Computed values

According to transition-state theory on optB88-vdW//r²SCAN+rVV10, bis(ethylcyclopentadienyl)ruthenium adsorbed on a full inhibitor layer of aniline (bound by aniline → C6H6N* + ½ H2; 3.3 per nm²), less one molecule per cell, on Ru(10-10) (clean surface) (cell footprint 0.92 nm²) (remark: not checked against measurements; crowded by its periodic images; its electronic state is in doubt; r2SCAN+rVV10's magnetism here may be an artefact; with estimated vibrations) has a Arrhenius activation energy of molecular desorption (250 °C) of 1.31 eV, a log10 of the rate constant of molecular desorption in s⁻¹ (150 °C) of 2.6, a log10 of the rate constant of molecular desorption in s⁻¹ (250 °C) of 5.6 and a log10 of the rate constant of molecular desorption in s⁻¹ (350 °C) of 7.6.